At the r2SCAN+U level, monoclinic ZnPdV₂O₆ (space group P2/m) shows a density of 5.52 g/cm³, an energy above competing phases of 232 meV/atom and a states at Fermi level of 0.19 per eV per atom.